First-principles data

Mo<sub>3</sub>Co [Pm-3n, no. 223] by SevenNet-0 (machine-learned potential) -> formation energy -0.05 eV/atom
GaIn<sub>2</sub>B<sub>2</sub>N<sub>5</sub> [Cm, no. 8] by r²SCAN+D3(BJ) (remark: doubtful: it includes the strain energy of another functional's geometry) -> formation energy -0.35 eV/atom
YInCu<sub>2</sub>Te<sub>4</sub> [P2/m, no. 10] by PBEsol -> bulk modulus 42 GPa
WGe [P2<sub>1</sub>3, no. 198] by MACE-MPA-0 (machine-learned potential) -> lowest optical phonon at the zone centre (negative if imaginary) 42.39 cm⁻¹
In<sub>4</sub>LiI<sub>5</sub> [R-3m, no. 166] by HSE06 -> volume 40.0 Å³/atom
Sr<sub>2</sub>SiO<sub>4</sub> [I4/mmm, no. 139], on the lattice of Ca2SiO4 by rMS-RPBEl -> calculated smallest direct gap 4.984 eV
Sr<sub>2</sub>AgAuCu<sub>2</sub>Si<sub>4</sub> [C222, no. 21] by vdW-DF3-opt2 -> volume 18.6 Å³/atom
Pd4AlGa3 [Im-3m] by MACE-MPA-0 (machine-learned potential) -> formation energy -0.64 eV/atom
TiHfMoC<sub>3</sub> [Imm2, no. 44] by PBEsol -> bulk modulus 291 GPa
spinel Mg<sub>2</sub>GeO<sub>4</sub>, +2.4% uniaxial strain along [001] by DD-r²SCANH -> calculated band gap 6.71 eV; vs lab value: Mg2GeO4 (spinel, Fd-3m): optical gap 5.1 eV (film, spectroscopic ellipsometry)
SbGa<sub>2</sub>Al<sub>2</sub>N<sub>5</sub> [R3m, no. 160] by SevenNet-l3i5 (machine-learned potential) -> lowest optical phonon at the zone centre (negative if imaginary) 36.65 cm⁻¹
YAg2Zn2 [I4/mmm], +2.4% biaxial strain in the (110) plane by PET-OMat-S (machine-learned potential) -> volume 20.3 Å³/atom
Ga<sub>3</sub>N<sub>2</sub>As [P3m1, no. 156], +2% biaxial strain in the (10-10) plane by PBEsol -> volume 14.9 Å³/atom
Cs3RbAu2As2 [Pm] by r²SCAN+SOC -> hole mass (harmonic mean over directions) 1.145 m_e
NbV2Si [Ama2] by PBEsol -> lowest optical phonon at the zone centre (negative if imaginary) 91.17 cm⁻¹
HfNb<sub>3</sub>N<sub>4</sub> [Pmm2, no. 25] by MACE-MPA-0 (machine-learned potential) -> lowest optical phonon at the zone centre (negative if imaginary) 121.3 cm⁻¹
TiVB<sub>4</sub> [P6/mmm, no. 191], 1 + 1 superlattice by optB88-vdW -> volume 8.2 Å³/atom
Mg<sub>4</sub>AsSe<sub>2</sub>Cl [I4/mmm, no. 139] by r2SCAN -> volume 20.7 Å³/atom
MgPb<sub>3</sub>Ga<sub>4</sub>O<sub>10</sub> [P1, no. 1] by SevenNet-0 (machine-learned potential) (remark: without LO-TO splitting) -> highest zone-center phonon frequency 650 cm-1
CsRb<sub>2</sub>SbF<sub>6</sub> [R3, no. 146] by revTPSS -> calculated smallest direct gap 4.622 eV
Sr<sub>2</sub>NiCuAs<sub>2</sub> [P-6m2, no. 187], on the lattice of Sr2NiCuP2 by r²SCAN+rVV10 -> density of states within about 0.2 eV of the Fermi level 0.315 states/eV per atom
ordered AuIn<sub>0.5</sub>Al<sub>0.5</sub>SSe [C2, no. 5] by PBEsol -> formation energy -0.40 eV/atom
ordered Sn<sub>0.25</sub>Si<sub>0.375</sub>Ge<sub>0.375</sub> [Cm, no. 8] by r2SCAN -> formation energy 0.07 eV/atom
Ba<sub>4</sub>MgTe<sub>5</sub> [R-3m, no. 166] by r2SCAN (remark: without LO-TO splitting) -> highest zone-center phonon frequency 199 cm-1